Calculated properties

compound  symmetry  theory  result
BaBO$_{2}$(OH)  No. 14  HSE06  calculated energy band gap 5.77 eV
Y$_{3}$Mg$_{3}$Zn$_{2}$Al  No. 189  r2SCAN  G 29.3 GPa; elastic modulus (E) 75.3 GPa; Poisson's coefficient ν 0.28; crystallographic density D$_{x}$ 3.98 g cm⁻³; bulk modulus 57.7 GPa; universal anisotropy index A^U 2.4
WNi$_{2}$Rh$_{2}$  No. 12  r2SCAN  reflectance trough wavelength 500 nm; dip reflectance 62 %
Na$_{3}$Ba$_{2}$UO$_{6}$  No. 12  r²SCAN+U  abs(m$_{spin}$) on U (SOC) 0.84 μ_B; net spin moment μ$_{S}$ from a spin-orbit calculation 0.95 μB per formula unit
Ca$_{2}$Ni$_{21}$B$_{6}$  No. 225  r2SCAN  average Ca Bader charge 1.22 e; average Ni Bader charge -0.02 e; average B Bader charge -0.32 e
Sr2RhN2  I4/mmm  r2SCAN  interband contribution to ε$_{2}$ at 0.5 eV 13; interband contribution to ε$_{2}$ at 0.75 eV 3.1; interband contribution to ε$_{2}$ at 1 eV 2.8; interband contribution to ε$_{2}$ at 1.25 eV 2.5; interband contribution to ε$_{2}$ at 1.5 eV 2.4; interband contribution to ε$_{2}$ at 2 eV 5.2
FeRu$_{3}$  No. 25  r2SCAN  DOS(E$_{F}$) 0.77 per eV per atom
Hf$_{3}$NbN  No. 221  r2SCAN  reflectance at 450 nm 48 %; reflectance at 550 nm 54 %; reflectance at 633 nm 57 %; reflectance at 650 nm 59 %
Li3SbS4  Pmn21  r2SCAN  hole effective mass along c 2.0 m₀; hole effective mass along a 2.0 m₀; b-axis hole mass m$_{h}$,b 4.4 m₀
potassium zinc chloride (K$_{2}$ZnCl$_{4}$)  No. 62  r²SCAN+rVV10  formation enthalpy -1.96 eV per atom
PdAu$_{2}$Zn$_{8}$  No. 44  r2SCAN  interband contribution to ε$_{2}$ at 0.5 eV 170; interband contribution to ε$_{2}$ at 0.75 eV 68; interband contribution to ε$_{2}$ at 1 eV 35; interband contribution to ε$_{2}$ at 1.25 eV 24; interband contribution to ε$_{2}$ at 1.5 eV 22; interband contribution to ε$_{2}$ at 2 eV 22
CsVS3  P-1  r²SCAN+rVV10  hole effective mass along a 0.82 m₀; hole effective mass m$_{h}$* at 13° from [001] 8.7 m₀; m$_{h}$* (13° from b*) 39 m₀
Cr$_{3}$NiIr$_{4}$  No. 139  r2SCAN  average Cr Bader charge 0.99 e; average Ni Bader charge 0.14 e; average Ir Bader charge -0.78 e
TiNb2Te6  C2/m  r²SCAN+rVV10  total magnetic moment per atom 0.13 μ_B/atom
LiCmTiO$_{4}$  No. 129  r2SCAN  CBM effective mass 0.92 m₀
Ba5Zn5In  P-6m2  r2SCAN  reflectance trough wavelength 480 nm; dip reflectance 38 %